DFT results

NaP2S6Sc (space group Fdd2), Bi_S center (site 2 of 3), 1 in 24
functional: r2SCAN meta-GGA
computed electronic gap between occupied and empty levels: 0.730 eV

In3PAs2 (space group Imm2), (100) surface, 8.5 Å film
functional: HSE06 hybrid DFT
ionization potential (IP): 5.40 eV

In8Mg (space group I4/mmm), Cu_Mg center, 1 in 4
functional: HISS
DOS within ~0.4 eV of EF: 0.388 states/eV per atom

Mo2S3Te (space group C2/m)
functional: r2SCAN+D3(BJ)
volume per atom: 20.0 Å^3/atom

FeNi3 (space group Cm)
functional: HSE06 hybrid DFT
maximum site-projected spin moment: 3.371 Bohr magnetons
experiment: FeNi3 (Cu3Au type, Pm-3m): ordered moment 2.97 μB (for Fe, ordered, neutron diffraction)

AsMgRu (space group Pnma), Mg_Ru^0 center, 24-atom cell
functional: DFT (PBEsol)
DOS within ~0.4 eV of EF: 0.416 states/eV per atom

Cu4AlGa3Se2Te6 (space group P1)
functional: BLYP+D3
remark: doubtful: it includes the strain energy of another functional's geometry
formation energy from the elements: -0.33 eV/atom

Cd4ZnS4Te (space group R3m), (11-20) surface, 6.2 Å film
functional: PET-OMAD-S+D3(BJ) (machine-learned potential)
surface formation energy: 0.57 J/m²

AuIn4Sb (space group R-3m), (11-20) slab, 6.9 Å film
functional: HSE12s
E_vac − EF: 4.05 eV

V6WSi (space group Pm-3), Hf substituting for V, 1 in 24
functional: r2SCAN meta-GGA
DOS within ~0.4 eV of EF: 0.911 states/eV per atom

Ga4HgSb4Te (space group R3m)
functional: HISS+SOC
computed largest spacing between adjacent energy levels near the Fermi level: 0.518 eV
computed electronic gap between occupied and empty levels: 0.518 eV

CrN4V2W (space group P-6m2), S_N center (next to 3 V and 3 W), 1 in 16
functional: HSE06 hybrid DFT
remark: doubtful: it includes the strain energy of another functional's geometry
substitution energy: 3.22 eV

La2GeI2 (space group R-3m), sheet, 1 layer
functional: HISS
ionization potential (IP): 5.32 eV

AlNaSe2 (space group I-42d)
functional: HSE06 hybrid DFT
me*: 0.23 m0

YZn6Zr5 (space group Immm), (001) slab, 14.1 Å film
functional: WC
E_vac − EF: 3.34 eV

Cu2LaP2 (space group P-3m1)
functional: DFT-LDA
DOS within ~0.2 eV of EF: 0.539 states/eV per atom